Calculated properties

rhombohedral TiAl₂MgO₆ (R3), -1.2% [0001] uniaxial strain by rigid-ion Morse (force field) -> wavenumber of the lowest-lying optical phonon at the Brillouin zone centre (negative if imaginary) 232.0 cm^-1
Sn2Ge2S3Se (Cm), -2% biaxial strain in the (001) plane by r²SCAN (remark: doubtful: it relaxed to a cell whose proportions differ from the given one's by over 8%) -> wavenumber of the lowest-lying optical phonon at the Brillouin zone centre (negative if imaginary) 58.08 cm^-1
tetragonal Al₂PtNb (P4/mmm) by HISS -> wavenumber of the lowest-lying optical phonon at the Brillouin zone centre (negative if imaginary) 100.0 cm^-1
MAX-phase GaTa₂C, (0001) in-plane biaxial strain of +2.4% by SevenNet-l3i5 (machine-learned potential) -> wavenumber of the lowest-lying optical phonon at the Brillouin zone centre (negative if imaginary) 52.39 cm^-1
tetragonal Al₂CuMo (P4/mmm) by PBEsol -> wavenumber of the lowest-lying optical phonon at the Brillouin zone centre (negative if imaginary) 166.7 cm^-1
tetragonal Bi₃Mg₄Rb (P4/mmm) by r²SCAN -> wavenumber of the lowest-lying optical phonon at the Brillouin zone centre (negative if imaginary) 40.99 cm^-1, mean κ_lat (T = 300 K) 1.554 W/mK, κL (⊥ c, 300 K) 2.118 W/mK, c-axis lattice thermal conductivity at 300 K 0.426 W/mK, κl,avg (300 K, no isotope scattering) 1.603 W/mK
trigonal Bi₂CoO₆ (P-31m), +1.6% [0001] uniaxial strain by r²SCAN -> wavenumber of the lowest-lying optical phonon at the Brillouin zone centre (negative if imaginary) 31.92 cm^-1
BaMgZnGa2 (I-4m2) by PBEsol -> wavenumber of the lowest-lying optical phonon at the Brillouin zone centre (negative if imaginary) 83.56 cm^-1
NaTaOCl4 (C2), -1.6% biaxial strain in the (100) plane by r²SCAN+D3(BJ) -> wavenumber of the lowest-lying optical phonon at the Brillouin zone centre (negative if imaginary) 41.98 cm^-1
tetragonal NiTi₂ (I4/mmm), (001) in-plane biaxial strain of +1.2% by HISS -> wavenumber of the lowest-lying optical phonon at the Brillouin zone centre (negative if imaginary) 167.3 cm^-1
triclinic AlInCu₂SSe₃ (P1) by MACE-MPA-0+D3(BJ) (machine-learned potential) -> wavenumber of the lowest-lying optical phonon at the Brillouin zone centre (negative if imaginary) 57.47 cm^-1
Sn4GeSe5 (R-3m) by GAM -> wavenumber of the lowest-lying optical phonon at the Brillouin zone centre (negative if imaginary) -103.4 cm^-1
MnPt2 (Immm) by r²SCAN (remark: not the ground state) -> wavenumber of the lowest-lying optical phonon at the Brillouin zone centre (negative if imaginary) 85.06 cm^-1
rhombohedral Cd₃BeS₂Se₂ (R3m), (10-10) in-plane biaxial strain of +1% by PBEsol -> wavenumber of the lowest-lying optical phonon at the Brillouin zone centre (negative if imaginary) 29.84 cm^-1
monoclinic ordered MgS₀.₆Se₀.₄ (Cm) by PBEsol -> wavenumber of the lowest-lying optical phonon at the Brillouin zone centre (negative if imaginary) 62.55 cm^-1, ε∞ (isotropic average) 4.410, n_avg (long-wavelength limit, mean over directions) 2.100
tetragonal caesium niobate (P4mm) by r²SCAN -> wavenumber of the lowest-lying optical phonon at the Brillouin zone centre (negative if imaginary) 88.85 cm^-1